| crystal | symmetry | theory | remark | result |
|---|---|---|---|---|
| ZnMg₃O₄ | #166 | PBEsol+D3(BJ)+U | - | V/N 8.9 Å^3/atom |
| Ag2GaBO4 | I-4 | mBJ | doubtful | reciprocal of the direction-averaged inverse hole effective mass 4.325 m_0 |